adsorbate-free Ru (0001) facet, surface Ru atom (bonded to 9 Ru, and to Cl of the adsorbate; level with the adsorbate-free surface's top heavy atom; one of 3 alike) beside intact adsorbed SiCl4, adsorption density 0.99 nm⁻²; PBEsol ΔSCF on r2SCAN+rVV10 geometries (remark: its lab check passed, but had no case like this; at best metastable, as a reacted form is lower); Ru 3d5/2 binding energy (referenced to the Fermi level, calibrated to one measured line) 279.71 eV; ruthenium 3d5/2 core-electron binding energy shift (ΔCEBE) from the same level in the substrate -0.28 eV